[r2SCAN meta-GGA] InAsS (P21/m), (100) surface: adsorption energy of intact CH₄ (r²SCAN) = -0.05 eV
[r2SCAN meta-GGA] Ta2Ni5 (Ibam), (110) surface: adsorption energy of intact CH₄ (r²SCAN) = -0.13 eV
[r2SCAN meta-GGA] Pd3 Se4 Sm1 (No. 223), (211)-oriented surface: adsorption energy of intact CH₄ (r²SCAN) = -0.28 eV
[r2SCAN meta-GGA] ordered Mg₀.₂₅Zn₀.₇₅O (No. 31), (210)-oriented surface: adsorption energy of intact CH₄ (r²SCAN) = -0.31 eV